According to r2SCAN meta-GGA, La2Au4AlSi3 (space group P-4m2) has an enthalpy of formation of -0.7 eV per atom.
According to r2SCAN meta-GGA, Y4CuPSe2 (space group P2/m) has an enthalpy of formation of -1.5 eV per atom.
According to r2SCAN meta-GGA, Pt3PdLa3 (space group No. 44) has an enthalpy of formation of -1.1 eV per atom.
At the r2SCAN meta-GGA level, Hf4Ga3Al (space group Pmm2) shows an enthalpy of formation of -0.6 eV per atom.
According to r2SCAN meta-GGA, NbRhBaO6 (space group No. 5) has an enthalpy of formation of -2.2 eV per atom.
At the r2SCAN meta-GGA level, SnMo3N (space group No. 221) shows an enthalpy of formation of -0.1 eV per atom.
At the r2SCAN meta-GGA level, FeCoAlGe (space group F-43m) shows an enthalpy of formation of -0.1 eV per atom.
According to r2SCAN meta-GGA, BaSrNi2P2 (space group P-3m1) has an enthalpy of formation of -0.9 eV per atom.
At the r2SCAN meta-GGA level, Co3MnZrSc (space group No. 160) shows an enthalpy of formation of -0.3 eV per atom.
At the r2SCAN meta-GGA level, Na4Be3O5 (space group C2/c) shows an enthalpy of formation of -2.2 eV per atom.
According to r2SCAN meta-GGA, La5Au2Si2 (space group Cmce) has an enthalpy of formation of -0.8 eV per atom.
At the r2SCAN meta-GGA level, Ag2SrSe2 (space group No. 166) shows an enthalpy of formation of -1.0 eV per atom.
According to r2SCAN meta-GGA, BaAl2Si2O8 (space group C2/c) has an enthalpy of formation of -3.3 eV per atom. When BaAl2Si2O8 (phase not stated) is measured, the formation enthalpy is -4222.1 kJ/mol (298 K).
According to r2SCAN+rVV10, TlGaI4 (space group P21/c) has an enthalpy of formation of -0.6 eV per atom.
At the r2SCAN meta-GGA level, MgSr5Ba6 (space group No. 71) shows an enthalpy of formation of 0.0 eV per atom.
According to r2SCAN+rVV10, C12H14Cu3I3N4S (space group No. 2) has an enthalpy of formation of -0.1 eV per atom.